compound & space group & case & theory & remark & result & measured \\
\hline
trigonal Sn$_3$Cu$_2$Ag$_4$Au$_3$ & #156 & - & r2SCAN meta-GGA & - & atomic volume 18.6 Å³ per atom & - \\
trigonal GaBN$_2$ & #156 & -2% isotropic strain within the (0001) plane & SCAN & - & hole eff. mass (directional harmonic avg.) 0.688 m0; E$_{strain}$ 12.35 meV atom⁻¹; mean in-plane stress σ$_∥$ (positive = tensile) -11.38 GPa & - \\
tetragonal Co$_2$RuV & #123 & - & PET-OMat-S (machine-learned potential) & - & formation enthalpy -0.14 eV atom⁻¹ & - \\
orthorhombic WAlN$_3$ & #26 & - & HSE06 hybrid DFT & - & calculated band-gap energy 2.04 eV & - \\
triclinic C$_{30}$H$_{20}$ & #2 & under 1 GPa pressure & DFT-LDA & doubtful & electron effective mass m* 3.00 m0 & - \\
orthorhombic Ge$_2$SnSiO$_8$ & #47 & - & r2SCAN meta-GGA & - & ρ 6.016 g/cm3; average nearest-neighbor distance ⟨d$_{NN}$⟩ 1.858 angstrom; length of lattice vector a 2.916 angstrom; cell parameter along the b axis 6.250 angstrom; c lattice constant 6.361 angstrom; average of the 6 shortest interatomic distances from the Sn site 2.006 angstrom & - \\
rhombohedral Tl$_3$AsS$_3$ & #160 & -1.6% isotropic strain within the (0001) plane & DFT (PBEsol) & doubtful & ε(0) 25.7 & - \\
ScSbSe$_3$ & - & isolated sheet, biaxial strain ε$_∥$ = -0.8% & LAK & - & electron effective mass m* 0.46 m0 & - \\
CoPd4Ni8 & C2/m & - & EAM (force field) & - & bulk elastic modulus 152 GPa & - \\
tetragonal Ni$_5$Au$_3$ & #119 & - & HSE06 hybrid DFT & - & density of states within about 0.2 eV of the Fermi energy 0.278 states/eV per atom; spin polarisation near the Fermi level -13.60 %; max. atomic spin moment m$_s$ 0.982 μ_B & - \\
tetragonal Pd$_2$Co$_3$Fe$_3$ & #99 & - & EAM (force field) & - & elastic stiffness coefficient c$_{44}$ 107.4 GPa; Poisson's ratio (Hill) 0.368; longitudinal sound velocity v$_l$ (polycrystalline) 5.165 km/s; transverse acoustic velocity v$_T$ in polycrystalline form 2.361 km/s; Debye temperature from elastic constants 344.0 K & - \\
tetragonal oxygen (O) & #136 & under 4 GPa pressure & r2SCAN+D3(BJ) & - & max. atomic spin moment m$_s$ 0.831 μ_B; median photon energy hν for optical transitions 15.15 eV & - \\
orthorhombic Cu$_5$AuAg$_2$ & #38 & - & EAM (force field) & - & lowest Γ-point phonon frequency excluding acoustic modes (imaginary reported as negative) 61.24 cm-1 & - \\
tetragonal NiPdCo$_2$Fe$_4$ & #99 & under 6 GPa pressure & LDA (VWN) & - & density of states within about 0.2 eV of the Fermi energy 1.014 states/eV per atom; spin polarisation near the Fermi level -62.68 %; max. atomic spin moment m$_s$ 2.704 μ_B & - \\
K2BaPtO4 & I-4m2 & - & DFT (PBEsol) & - & formation enthalpy -1.51 eV atom⁻¹ & - \\
orthorhombic InB$_3$AsPSb$_2$ & #24 & - & DFT (PBEsol) & - & formation enthalpy 0.26 eV atom⁻¹ & - \\
cubic MoTa$_2$Ti & #216 & - & PET-OMat-S (machine-learned potential) & - & lowest Γ-point phonon frequency excluding acoustic modes (imaginary reported as negative) 112.1 cm-1 & - \\
rhombohedral NiCoFeMn & #160 & +4.5% isotropic strain within the (0001) plane & optPBE-vdW & - & magnetic moment 0.94 μB per atom & unstrained NiCoFeMn (fcc, Fm-3m): saturation moment per atom = 0.19 μB (as-cast, not at 0 K) \\
monoclinic C$_4$H$_9$NO$_4$Se & #7 & - & r2SCAN+D3(BJ) & - & electron effective mass m* 2.67 m0 & - \\
Ti2Ni3Si4 & P-3m1 & - & SCAN & - & density of states within about 0.2 eV of the Fermi energy 0.397 states/eV per atom & - \\
monoclinic MoWNbTe$_6$ & #8 & - & optB88-vdW & - & density of states within about 0.2 eV of the Fermi energy 0.472 states/eV per atom & - \\
tetragonal B$_2$PSb & #122 & lattice fixed to that of B$_2$PAs & r2SCAN meta-GGA & - & calculated band-gap energy 1.07 eV & - \\
tetragonal Al$_2$NaKGe$_2$ & #99 & under 8 GPa pressure & rev-vdW-DF2 & - & atomic volume 20.1 Å³ per atom & - \\
cubic Ag$_7$Cu & #225 & - & DFT (PBEsol) & - & Poisson's ratio (Hill) 0.343; longitudinal sound velocity v$_l$ (polycrystalline) 4.119 km/s; transverse acoustic velocity v$_T$ in polycrystalline form 2.013 km/s; Debye temperature from elastic constants 266.9 K & - \\